A Zn atom (bonded to 4 O at 1.91 to 2.03 Å) in amorphous InGaZnO4 of low density (5.24 g/cm³) (defect-free, quenched sample 2) was studied in r2SCAN with semicore states (remark: such values missed their lab check; a learned potential made the glass), where its quadrupole coupling C_Q of ⁶⁷Zn equals 20.9 MHz.